DFT results

monoclinic Ga2Si2O7 in C2/m
functional: GGA-PBEsol
average electron effective mass: 0.37 m_e

trigonal CaBAsO5 in P3121, lattice parameters set to CaBPO5 values
functional: r2SCAN meta-GGA
average electron effective mass: 0.58 m_e

WMo3S2Te6 in Imm2, +1.5% biaxial strain in the (010) plane, other dimensions held
functional: rev-vdW-DF2
average electron effective mass: 0.64 m_e

Li2MnSnSe4 in I-4
functional: r2SCAN meta-GGA
average electron effective mass: 0.67 m_e

triclinic C18H16Cl2N4O2Te2 in P-1
functional: MGGAC
remark: doubtful
average electron effective mass: 2.10 m_e

trigonal Ge6SSe4Te in P3m1
functional: GGA-PBEsol
remark: doubtful: the gap is so narrow that the bands may be inverted
average electron effective mass: 0.14 m_e

RbLiCdSe2 in I-4m2
functional: GGA-PBEsol
average electron effective mass: 0.17 m_e

monoclinic Cd3ZnS2Te2 in Pm
functional: LMBJ
average electron effective mass: 0.21 m_e

CdIn4P4S in R3m, +2% biaxial strain in the (0001) plane
functional: GGA-PBEsol
average electron effective mass: 0.04 m_e

In4Ga2Se5S in P3m1, at 2 GPa
functional: DFT-LDA
remark: doubtful: the gap is so narrow that the bands may be inverted
average electron effective mass: 0.06 m_e

α-SrSiO3, -0.5% biaxial strain parallel to (010)
functional: GGA-PBEsol
average electron effective mass: 0.45 m_e

orthorhombic Ag4Cl2IBr in Aem2
functional: r2SCAN meta-GGA
average electron effective mass: 0.26 m_e

TiSiO4 in F-43m
functional: GGA-PBEsol
average electron effective mass: 3.58 m_e

tetragonal Ca2GaNbO6 in I4/m
functional: mBJ
remark: doubtful
average electron effective mass: 2.60 m_e

cubic Be3HgS4 in P-43m
functional: HSE06 hybrid DFT
average electron effective mass: 0.23 m_e

O3-NaCoO2, +1% [1-100] uniaxial strain, lateral dimensions fixed
functional: GGA-PBEsol
remark: doubtful
average electron effective mass: 1.08 m_e

half-Heusler TiNiGe, uniaxially strained by +0.8% along [111]
functional: r2SCAN meta-GGA
average electron effective mass: 0.95 m_e

triclinic C18H12N4 in P-1, at 2 GPa
functional: r2SCAN+D3(BJ)
average electron effective mass: 0.75 m_e

orthorhombic ScHSSe in Cmc21, +1% biaxial strain parallel to (010)
functional: r2SCAN+D3(BJ)
average electron effective mass: 1.02 m_e

WMoS3Te, two-dimensional crystal, isotropic in-plane strain of +0.8%
functional: GLLB-SC
average electron effective mass: 0.41 m_e

monoclinic C8H8Br4 in P21/c, at 2 GPa
functional: r2SCAN+D3(BJ)
remark: doubtful
average electron effective mass: 2.09 m_e

tetragonal K3Na2AuO2Te in P-4m2, -1% biaxial strain parallel to (001)
functional: DFT-LDA
average electron effective mass: 1.06 m_e

triclinic C10H4Cl2N2S in P-1, at 6 GPa
functional: r2SCAN meta-GGA
remark: doubtful
average electron effective mass: 1.34 m_e

monoclinic Sc5GaN6 in C2/m, +2% biaxial strain parallel to (001)
functional: r2SCAN meta-GGA
remark: doubtful
average electron effective mass: 0.34 m_e

Cs2SiH6 in Fm-3m, +2% uniaxial strain along [001]
functional: GAM
average electron effective mass: 0.45 m_e

triclinic C6H2B2Cl2S4 in P-1
functional: r2SCAN+D4
remark: doubtful
average electron effective mass: 1.87 m_e

orthorhombic BaSrPb4O6 in Amm2
functional: TASK
average electron effective mass: 0.43 m_e

rhombohedral K2PbMo2O8 in R-3m, lattice parameters set to Tl2PbMo2O8 values
functional: AM05
remark: doubtful
average electron effective mass: 1.50 m_e

BaAl2Ga2O7 in P63/m, at 4.5 GPa
functional: HSE06 hybrid DFT
average electron effective mass: 0.38 m_e

monoclinic Mg4ZnSeTe4 in Cm, +1.5% biaxial strain parallel to (001)
functional: r2SCAN meta-GGA
average electron effective mass: 0.19 m_e

Al6BAs7 in R3m, +2.25% biaxial strain in the (0001) plane, other dimensions held
functional: GGA-PBEsol
remark: doubtful: the gap is so narrow that the bands may be inverted
average electron effective mass: 0.07 m_e

C6H5ClN2 in P-1
functional: r2SCAN+D3(BJ)
remark: doubtful
average electron effective mass: 8.54 m_e